Simulation summary

Calculations on polar orthorhombic (Pca21) HfO2 with Y on 12.5% of the cation sites and compensating vacancies on 3.12% of the O sites ((001) film at -2% biaxial strain, one quasi-random Hf28Y4O62 cell, uniform polarization reversal with the polar and spacer layers swapping roles) with PBEsol (remark: not checked against measurements; includes an atom's hop to another site) yield a ΔE<sub>sw</sub> (switching barrier) of 48.2 meV per formula unit, a ΔE(reversed − initial), same dopant site occupancy of 39.1 meV per formula unit and a half of the polarisation reversal 2P_s along the c-axis of 46.4 μC cm⁻².
Calculations on cation-codoped polar orthorhombic HfO<sub>2</sub> containing Sc (12.5% of cation sites) and W (6.25% of cation sites) (unstressed, a single quasi-random Hf<sub>26</sub>Sc<sub>4</sub>W<sub>2</sub>O<sub>64</sub> supercell, uniform P reversal in which polar and spacer layers trade places) with r2SCAN+rVV10 (remark: not checked against measurements; another path to the same state is lower) yield a ΔE<sub>sw</sub> (switching barrier) of 57.5 meV per formula unit.
Calculations on O-deficient orthorhombic Pca2_1 ZrO<sub>2</sub> with uncompensated vacancies on 1.56% of the O sites ((111) film, in-plane strain 0% (biaxial), Zr<sub>32</sub>O<sub>63</sub> cell, uniform P → −P via Pbcm, O ions crossing cation planes) with PBEsol (remark: not checked against measurements) yield a ΔE<sub>sw</sub> (switching barrier) of 129.1 meV per formula unit, a ΔE(reversed − initial), same dopant site occupancy of 0.1 meV per formula unit and a half of the polarisation reversal 2P_s along the c-axis of 65.2 μC cm⁻².
Calculations on wurtzite GaN with Be on 12.5% of the cation sites and Ti on 12.5% of the cation sites (stress-free, one quasi-random Ga36Be6Ti6N48 cell, lowest unconstrained path found for polarization reversal in 48 formula units) with LDA (remark: not checked against measurements) yield a ΔE<sub>sw</sub> (switching barrier) of 92.4 meV per formula unit.
With LDA, we obtain for wurtzite-structure ZnO with 25% of its cation sites occupied by Cd ((0001)-oriented film at +3% epitaxial strain, biaxial, one Zn<sub>36</sub>Cd<sub>12</sub>O<sub>48</sub> special quasirandom structure, uniform switching through the hexagonal layered (h-BN-type) phase) (remark: not checked against measurements) a ΔE<sub>sw</sub> (switching barrier) of 112.6 meV per formula unit, a ΔE(reversed − initial), same dopant site occupancy of 0.6 meV per formula unit and a half of the polarisation reversal 2P_s along the c-axis of 67.6 μC cm⁻².
With r²SCAN, we obtain for vacancy-compensated Ga-doped Pca2₁ Hf<sub>0.5</sub>Zr<sub>0.5</sub>O<sub>2</sub>, Ga on 12.5% of cation sites and vacancies on 3.12% of O sites (uniform switching with polar-spacer interchange, (001) film, ε<sub>biax</sub> = -2%, one quasirandom Hf<sub>14</sub>Zr<sub>14</sub>Ga<sub>4</sub>O<sub>62</sub> cell) (remark: not checked against measurements) a ΔE<sub>sw</sub> (switching barrier) of 51.9 meV per formula unit, a ΔE(reversed − initial), same dopant site occupancy of 48.4 meV per formula unit and a half of the polarisation reversal 2P_s along the c-axis of 43.6 μC cm⁻².
Calculations on wurtzite ZnO with zirconium substituted on 2.08% of cation sites and a compensating cation-vacancy concentration of 2.08% of cation sites (stress-free, one Zn<sub>46</sub>ZrO<sub>48</sub> SQS, homogeneous ferroelectric reversal along the path through the layered-hexagonal nonpolar reference) with PBEsol (remark: not checked against measurements) yield a ΔE<sub>sw</sub> (switching barrier) of 95.7 meV per formula unit, a ΔE(reversed − initial), same dopant site occupancy of 1.1 meV per formula unit and a half of the polarisation reversal 2P_s along the c-axis of 79.9 μC cm⁻².
Calculations on polar orthorhombic (Pca21) Hf0.5Zr0.5O2 with Ce on 6.25% of the cation sites ((001) film at +3% biaxial strain, one quasi-random Hf15Zr15Ce2O64 cell, uniform polarization reversal with the polar and spacer layers swapping roles) with PBEsol (remark: not checked against measurements) yield a ΔE<sub>sw</sub> (switching barrier) of 5.4 meV per formula unit, a ΔE(reversed − initial), same dopant site occupancy of -0.2 meV per formula unit and a half of the polarisation reversal 2P_s along the c-axis of 39.2 μC cm⁻².
With LDA, we obtain for wurtzite GaN with Mg on 4.17% of the cation sites and Ge on 4.17% of the cation sites (stress-free, one quasi-random Ga44Mg2Ge2N48 cell, uniform polarization reversal through the layered hexagonal structure) (remark: not checked against measurements) a ΔE<sub>sw</sub> (switching barrier) of 463.2 meV per formula unit, a ΔE(reversed − initial), same dopant site occupancy of 0.5 meV per formula unit and a half of the polarisation reversal 2P_s along the c-axis of 136.1 μC cm⁻².
With r2SCAN+rVV10, we obtain for ZrO<sub>2</sub> (Pca2₁) doped with Ce at 12.5% of the cation sublattice (film orientation (111), biaxial strain +2%, one Zr<sub>28</sub>Ce<sub>4</sub>O<sub>64</sub> SQS, switching path: uniform, via tetragonal) (remark: not checked against measurements; probably an upper bound) a ΔE<sub>sw</sub> (switching barrier) of 14.9 meV per formula unit.
With r2SCAN+rVV10, we obtain for wurtzite AlN with Mg on 16.7% of the cation sites and Zr on 16.7% of the cation sites ((0001) film at +2% biaxial strain, one quasi-random Al32Mg8Zr8N48 cell, lowest unconstrained path found for polarization reversal in 48 formula units) (remark: not checked against measurements) a ΔE<sub>sw</sub> (switching barrier) of 52.0 meV per formula unit.
Calculations on cation-codoped polar orthorhombic HfO<sub>2</sub> containing Ba (3.12% of cation sites) and Nb (6.25% of cation sites) (zero stress, single Hf<sub>29</sub>Nb<sub>2</sub>BaO<sub>64</sub> SQS, lowest-energy unconstrained switching path found, 32 f.u. reversed) with PBEsol (remark: not checked against measurements; the saddle is unconfirmed) yield a ΔE<sub>sw</sub> (switching barrier) of 50.8 meV per formula unit.